Calculated properties

Crystal; Symmetry; Method; Average bond length from Bi to its 4 closest atoms [Å]
AgSi2Bi3; Cc, monoclinic; r²SCAN; 2.747
La4Ti2Zn2BiAs3O4; Fmm2; r²SCAN; 2.796